Calculations on La2Ag3Si (Pmm2) with SevenNet-l3i5 (machine-learned potential) yield a lowest Γ-point phonon frequency excluding acoustic modes (imaginary reported as negative) of 43.07 cm-1.
Calculations on CaCu4Sn (F-43m) with hybrid DFT (HSE06) yield a lowest Γ-point phonon frequency excluding acoustic modes (imaginary reported as negative) of 95.95 cm-1.
Calculations on Rh3Sb (I4/mmm) with DFT-PBEsol yield a lowest Γ-point phonon frequency excluding acoustic modes (imaginary reported as negative) of 121.0 cm-1.
With EAM (force field), we obtain for Au7Cu (Fm-3m) a lowest Γ-point phonon frequency excluding acoustic modes (imaginary reported as negative) of 44.47 cm-1.
Calculations on Ga5PAsSb3 (Imm2) with PET-OMAD-S (machine-learned potential) yield a lowest Γ-point phonon frequency excluding acoustic modes (imaginary reported as negative) of 44.79 cm-1, a mean κ_lat (T = 300 K) of 12.72 W/m·K and an orientation-averaged phonon thermal conductivity at 300 K for isotopically pure material of 12.89 W/m·K.
With DFT-PBEsol, we obtain for Nb3W2Mo (P2/m) (+1.5% uniaxial strain along [001]) a lowest Γ-point phonon frequency excluding acoustic modes (imaginary reported as negative) of 106.2 cm-1.
Calculations on Cu2Co2PtNi (P4/mmm) (+1% biaxial strain in the (001) plane) with SevenNet-l3i5 (machine-learned potential) yield a lowest Γ-point phonon frequency excluding acoustic modes (imaginary reported as negative) of 78.68 cm-1.
With DFT (r2SCAN), we obtain for L12 VRh3 (+1.5% uniaxial strain along [111], other dimensions held) a lowest Γ-point phonon frequency excluding acoustic modes (imaginary reported as negative) of 98.60 cm-1.
Calculations on ordered MgS0.2Se0.8 (Immm) (at 6 GPa) with DFT (r2SCAN) yield a lowest Γ-point phonon frequency excluding acoustic modes (imaginary reported as negative) of 102.4 cm-1, a mean κ_lat (T = 300 K) of 11.89 W/m·K and an orientation-averaged phonon thermal conductivity at 300 K for isotopically pure material of 12.24 W/m·K.
Calculations on Ti2ZnN (P63/mmc) (+2% biaxial strain in the (0001) plane) with PET-MAD-S 1.6 (machine-learned potential) yield a lowest Γ-point phonon frequency excluding acoustic modes (imaginary reported as negative) of 83.08 cm-1.
With HSE06+D3(BJ), we obtain for 1T-NbSe2 (-0.75% uniaxial strain along [1-100]) a lowest Γ-point phonon frequency excluding acoustic modes (imaginary reported as negative) of 160.5 cm-1.
Calculations on BaMgCu (P4/nmm) with DFT-PBEsol yield a lowest Γ-point phonon frequency excluding acoustic modes (imaginary reported as negative) of 50.11 cm-1.
With DFT-PBEsol, we obtain for NbV3Ni8 (Immm) (-0.5% biaxial strain in the (001) plane) a lowest Γ-point phonon frequency excluding acoustic modes (imaginary reported as negative) of -69.08 cm-1.
With DFT (r2SCAN), we obtain for Ga3Al2P3Sb2 (Imm2) (-2% biaxial strain in the (001) plane) a lowest Γ-point phonon frequency excluding acoustic modes (imaginary reported as negative) of 51.44 cm-1.
Calculations on delafossite AgAlO2 (R-3m) (at 12 GPa) with PET-OMAD-S (machine-learned potential) yield a lowest Γ-point phonon frequency excluding acoustic modes (imaginary reported as negative) of 87.53 cm-1.
With DFT-PBEsol, we obtain for Co2AuSn2 (P3m1) (at 3 GPa) a lowest Γ-point phonon frequency excluding acoustic modes (imaginary reported as negative) of 95.83 cm-1.